Simulation summary

Task: estimate the r2SCAN with HSE06 band edges result for a $\mathrm{Na_{In}}$ center in tetragonal AlInP$_2$ (P-4m2) (remark: such peaks were too low in GaN).
Answer: emission peak if radiative (electron capture at charge -1) 1.09 eV